Calculated properties

Ag$_{12}$InSn$_3$ [No. 123], neutral Sn vacancy (V$_{Sn}$) (site 1 of 2), supercell of 32 atoms | HSE06 (remark: doubtful) | N(E) within ~0.4 eV of E$_F$: 0.286 states/eV per atom
Ti2CoGa3 [P63/mmc], (10-10) surface, 8.7 Å film | PBEsol | surface energy γ: 1.63 J m⁻²
Ca6SSe3Te2 [C2/m] | PBEsol | calculated band gap: 1.42 eV
BeTe [No. 136], substitutional Bi on the Te site (Bi$_{Te}$), 1/16 substitution | r²SCAN | calculated maximum bandgap in the neighbourhood of the Fermi energy: 1.809 eV | calculated HOMO-LUMO energy gap ΔE$_{HL}$: 0.000 eV; vs experiment: undoped BeTe (F-43m): band gap 2.8 eV (indirect)
Sc2Rh6B [Fm-3m], (111) surface, 4.6 Å film | PBEsol | surface energy γ: 2.38 J m⁻²
VCr5Mo [P21/m] | BEEF-vdW | enthalpy of formation: 0.01 eV atom⁻¹
SrMgAl$_4$ [No. 191] | r²SCAN+SOC | enthalpy of formation: -0.16 eV atom⁻¹
Lu$_2$Hf$_4$C$_3$N$_3$ [No. 10] | SevenNet-l3i5 (machine-learned potential) | enthalpy of formation: -1.39 eV atom⁻¹
Sr$_2$AgAl(010) [No. 11], 7.0 Å thick | r²SCAN | surface energy γ: 0.64 J m⁻²
V$_2$MoMn(110) [No. 216], 6.2 Å thick | WC | calculated band gap: 0.00 eV
Zr4SnSe5Te5 [P3m1], neutral Sn-on-Te antisite (site 4 of 5), 45-atom cell | LDA | N(E) within ~0.4 eV of E$_F$: 0.394 states/eV per atom
CaCo$_2$BP [No. 107], substitutional Pd on the Co site (Pd$_{Co}$), 1/10 substitution | AM05 (remark: doubtful: it includes the strain energy of another functional's geometry) | substitution energy E$_{sub}$: 0.69 eV
TaMoAs$_2$(10$\bar{1}$0) [No. 164], 5.7 Å thick | HSE06 | workfunction: 4.69 eV
ScTaCo$_2$Bi$_2$(100) [No. 31], 8.6 Å thick | LDA | ionization potential (IP): 4.36 eV
Sr$_2$Pt$_3$GaSi$_4$ [No. 115], neutral Si vacancy (V$_{Si}$) (site 3 of 3), supercell of 30 atoms | TM | N(E) within ~0.4 eV of E$_F$: 0.424 states/eV per atom
RuIr$_2$Co [No. 119], substitutional Pt on the Ru site (Pt$_{Ru}$), 20% Pt-doped | rev-vdW-DF2 | N(E) within ~0.4 eV of E$_F$: 1.266 states/eV per atom
Ca$_2$Cu$_3$InGa$_4$ [No. 115], substitutional Pb on the In site (Pb$_{In}$), 1/4 substitution | PBEsol | N(E) within ~0.4 eV of E$_F$: 0.376 states/eV per atom
BaMnZnF$_6$ [No. 149] | PBEsol+DMFT | largest screened d-shell local moment in the paramagnetic phase: 4.919 Bohr magnetons | largest instantaneous d-shell magnetic moment: 4.927 Bohr magnetons
HfSnGe$_2$O$_8$ [No. 12], substitutional N on the O site (N$_{O}$) (next to 1 Ge, 1 Hf and 1 Sn), 1/24 substitution | LDA (remark: doubtful: it includes the strain energy of another functional's geometry) | substitution energy E$_{sub}$: 5.08 eV
B2 ScZn(110), 4.7 Å thick | r²SCAN+D3(BJ)-ATM | surface energy γ: 1.65 J m⁻²
hexagonal BaBr2 [P-62m], (10-10) surface, 7.3 Å film | HSE06 | calculated band gap: 5.77 eV
Mg$_2$PbSnTe$_4$ [No. 10] | PBEsol | average nearest-neighbor distance around Mg (CN = 6): 2.984 angstrom
YSc$_2$In$_3$N$_6$ [No. 25], substitutional Zn on the In site (Zn$_{In}$) (site 1 of 3), 1/6 substitution | r²SCAN | a-axis lattice constant: 3.277 angstrom | b-axis length: 4.658 angstrom | lattice constant c: 9.733 angstrom | ⟨d$_{NN}$⟩ (dopant site, 6-fold coordination): 2.291 angstrom | relative change in mean atomic volume: -1.560 %
Cd$_2$HgZn$_2$Se$_5$ [No. 160] | MACE-MPA-0 (machine-learned potential) | enthalpy of formation: -0.56 eV atom⁻¹